Simulation summary

According to r2SCAN+D4, the (001) surface of GeNbTe6 in Pm has an E$_{surf}$ of 0.19 J/m².
According to r2SCAN, from the Fermi surface, ordered UGa$_{0.5}$Al$_{1.5}$ in No. 166 has a direction-averaged plasma frequency of 2.34 eV.
At the RPBE level, the (20-21) surface plane of YRh$_6$As$_4$ in No. 187 (remark: on the RhAs side of (20−21), nearest to Rh) shows a dissociative adsorption barrier of gas-phase H$_2$ (RPBE) of 0.09 eV.
According to r2SCAN+rVV10, the (110) surface plane of LaEuMg$_4$ in No. 216 has an E$_{surf}$ of 0.95 J/m².